r2SCAN meta-GGA predicts that an O atom (neighbours Ga at 1.85 Å (which has 4 O), Ga at 1.89 Å (4 O), In at 2.09 Å (5 O)) in amorphous InGaZnO4 quenched at 270 K/ps (defect-free, quenched sample 6) (remark: not checked against measurements; a learned potential made the glass) has an initial-state O 1s core-level binding energy shift relative to the O average in the defect-free film of 0.29 eV.